At the DFT (PBEsol) level, trigonal IrMgRbCl6 (space group P312) shows a shear modulus (Hill average) of 8.94 GPa, a Young's modulus (Hill average) of 23.31 GPa, an elastic constant C11 of 40.82 GPa, an elastic constant C12 of 16.13 GPa and an elastic constant C13 of 12.26 GPa.

At the DFT (PBEsol) level, trigonal Al2NiTi (space group P3m1) shows a density of states within about 0.4 eV of the Fermi level of 0.675 states/eV per atom.

At the DFT (PBEsol) level, orthorhombic Co6TaTi (space group Pmm2) shows a net magnetic moment of 0.55 μB/atom.

At the HSE06 hybrid DFT level, cubic WK3S4 (space group I-43m) (remark: doubtful: it includes the strain energy of another functional's geometry) shows a formation energy of -0.98 eV/atom.

At the PBEsol+DMFT level, a Zn substitutional on Al (Zn_Al) in tetragonal AlFeSi (space group I4mm) (1/9 substitution) shows a largest lasting moment of a d shell in the paramagnet of 0.632 μB and a largest instantaneous moment of a d shell of 1.687 μB.

According to rVV10, a N substitutional on S (N_S) (site 2 of 6) in trigonal SnMo3S6Se2 (space group P3m1) (1/18 substitution) has a density of states within about 0.4 eV of the Fermi level of 0.132 states/eV per atom.

According to r2SCAN+D3(BJ)-ATM, tetragonal Al3Zn4MgCa2 (space group P-4m2) has a density of states within about 0.4 eV of the Fermi level of 0.402 states/eV per atom.

At the BEEF-vdW level, a Co substitutional on Au (Co_Au) in A15 AuTa3 (1/8 substitution) shows a density of states within about 0.4 eV of the Fermi level of 1.104 states/eV per atom.

At the SG4 level, hexagonal SnNiPd(10-10) surface (space group P-62m) (12.2 Å thick film) shows a work function of 4.57 eV.

At the HSE06 hybrid DFT level, monoclinic Rb2Si2Se5 (space group C2/c) (remark: doubtful: it includes the strain energy of another functional's geometry) shows a formation energy of -0.94 eV/atom.

At the HSE06 hybrid DFT level, orthorhombic CaBaSi(010) surface (space group Pnma) (10.0 Å thick film) shows an electron affinity of 2.02 eV.

According to MACE-MPA-0 (machine-learned potential), monoclinic CuLaCaTe3(110) surface (space group P2_1/m) (7.7 Å thick film) has a surface energy of 0.39 J/m2.

At the HISS level, triclinic PdSi3P2 (space group P1) shows a volume of 16.8 Å³/atom.

At the r2SCAN+rVV10 level, tetragonal Ca2AsH(001) surface (space group P4/nmm) (8.1 Å thick film) shows an electron affinity of 1.42 eV.

According to SevenNet-0+D3(BJ) (machine-learned potential), a two-dimensional (2D) nanosheet of triclinic TeSeF (space group P-1) (3 monolayers) has a cleavage energy of 0.47 J/m2.

At the r2SCAN meta-GGA level, tetragonal Sc2SbTe(110) surface (space group P4/mmm) (8.7 Å thick film) shows a mean distance to the nearest neighbour of 2.861 Å, a distance between the film's outermost nuclei of 6.194 Å and a shortest distance between two atoms of 2.767 Å.